Computed values

Task: estimate the optB88-vdW//rev-vdW-DF2 result for the reaction SiCl2N(C(CH3)(NCH3))(CH3)* → Me-amd* + SiCl2* on Sc/Si-terminated ScSi(010) (axes c < a < b) (Me-amd: N,N'-dimethylacetamidinate) (remark: the same calculation in rev-vdW-DF2 missed its lab check; the program warned about an electronic state; further bonds break past the saddle).
Answer: ETS − EIS, with the adsorbed reactant as initial state 0.18 eV

Q: What does ωB97M-V/SMD//B3LYP-D4 give for TS3 for Si–Sn bond cleavage in SiH₂(OH)-SnH₃ (SiGeSn cluster model) by aqueous HF₂⁻ (3 further explicit waters, etchant at 1 mol/L, direct path with no adduct; at this point: H transfer)?
A: The IAO-derived charge of the silicon center is 1.46 e and the intrinsic atomic orbital (IAO) charge of the departing tin is -0.18 e.